Calculated properties

Task: estimate the HSE06 result for the As_Se defect in ZnSe (zinc selenide).
Answer: r_min(As–Zn), charge state q = 0 2.39 angstrom and magnitude of the As displacement from its lattice site for defect charge 0 0.06 angstrom

Q: What does optB88-vdW//rev-vdW-DF2 give for MoOBr4 surface species on an MoSi2(112) slab (tetragonal, Si-terminated) (remark: the same calculation in rev-vdW-DF2 missed its lab check; the surface itself rearranges; some starts fell apart, so it may be short-lived)?
A: The ΔE_ads (negative for stable adsorption) is -3.56 eV and the formation energy referenced to solid Mo and gas-phase HBr, H2O and H2 is -4.97 eV.

Task: estimate the scalar-relativistic LDA result for the isolated neutral V–Ir diatomic system (lowest-lying state found, measured from the free-atom dissociation limit) (remark: not checked against measurements).
Answer: interaction energy ΔE_int at 0.7 Å 683.2 eV, interaction energy ΔE_int at 0.8 Å 384.5 eV and interaction energy ΔE_int at 0.9 Å 221.3 eV

Task: estimate the transition-state theory on HSE06-D3(BJ)//r2SCAN+rVV10 result for C6H6 adsorbed on amorphous HfO2 surface bearing 6.7 OH groups per nm² (1.19 nm² slab cell, gas phase at 10 Pa) (remark: not checked against measurements; one patch of a glass that a learned potential made).
Answer: log10 of the fractional coverage of physisorbed or chemisorbed intact molecules in equilibrium with the gas at 250 °C, not counting reactions -3.2